Calculated properties

compound, system, method, Seebeck coefficient with 10²⁰ holes per cm³ at 300 K by AMSET [μV/K]
CdI2-type tin diselenide, "temperature: 300, carriers: holes, doping: 20", AMSET in r²SCAN with spin-orbit coupling, 223